Computed values

rSCAN run on germanium(110) surface, d_slab = 6.0 Å, hydrogen termination finished: ionization energy = 4.80 eV